DFT results

Task: estimate the r²SCAN result for an O atom (bonded to 2 In and 1 Ga; 2.55 Å from the defect) at an O vacancy holding two H (charge 0; as two H on metals; the missing O was bonded to 3 In and 1 Zn; nearest metals In at 2.1 Å, In at 2.1 Å, Zn at 2.3 Å, In at 2.5 Å and Zn at 2.9 Å) in a-InGaZnO (In:Ga:Zn = 3:1:1) (remark: not checked against measurements; a learned potential made the glass; with the core hole its sign may differ).
Answer: O 1s binding energy shift without final-state effects, relative to the O average in the defect-free film -0.18 eV and O 1s binding energy shift in the initial-state approximation, relative to the same atom without the defect -0.16 eV

Task: estimate the r²SCAN result for an O atom (bonded to 2 In and 1 Ga; to 2 In, 1 Ga and 1 Zn without the defect; 2.84 Å from the defect) at an O vacancy holding one H (charge -1; as H on metal; the missing O was bonded to 2 In, 1 Ga and 1 Zn; nearest metals In at 1.7 Å, Zn at 2.2 Å, Ga at 2.3 Å, In at 3.1 Å and Ga at 3.4 Å) in a-InGaZnO (In:Ga:Zn = 2:3:1) (remark: not checked against measurements; a learned potential made the glass; it may ionize in a larger cell; metals trap two of the electrons, and in HSE06 such forms are almost never as stable as charge +1; without the cell's charged background, about 0.2 eV higher per unit of positive charge; with the core hole its sign may differ).
Answer: O 1s binding energy shift without final-state effects, relative to the O average in the defect-free film 0.14 eV and O 1s binding energy shift in the initial-state approximation, relative to the same atom without the defect -0.05 eV

Q: What does r²SCAN give for an O atom (bonded to 1 In and 2 Ga; 3.22 Å from the defect) at an O vacancy (charge +2; the missing O was bonded to 3 Ga; nearest metals Ga at 1.8 Å, Ga at 2.3 Å, Ga at 2.4 Å, Ga at 2.5 Å and In at 3.5 Å) in amorphous ternary oxide containing indium and gallium in a mole ratio of 1 to 5 (remark: not checked against measurements; a learned potential made the glass; without the cell's charged background, about 0.2 eV higher per unit of positive charge; with the core hole its sign may differ)?
A: The O 1s binding energy shift without final-state effects, relative to the O average in the defect-free film is 0.43 eV and the O 1s binding energy shift in the initial-state approximation, relative to the same atom without the defect is 0.22 eV.

Task: estimate the r²SCAN result for an O atom (bonded to 2 In and 1 Ga; 3.59 Å from the defect) at an O vacancy holding one H (charge -1; as H on metal; the missing O was bonded to 2 In and 2 Ga; nearest metals Ga at 1.6 Å, In at 2.1 Å, Ga at 2.2 Å, In at 2.8 Å and Zn at 3.4 Å) in a-InGaZnO (In:Ga:Zn = 3:2:1) (remark: not checked against measurements; a learned potential made the glass; it may ionize in a larger cell; metals trap two of the electrons, and in HSE06 such forms are almost never as stable as charge +1; without the cell's charged background, about 0.2 eV higher per unit of positive charge; with the core hole its sign may differ).
Answer: O 1s binding energy shift without final-state effects, relative to the O average in the defect-free film -0.21 eV and O 1s binding energy shift in the initial-state approximation, relative to the same atom without the defect 0.06 eV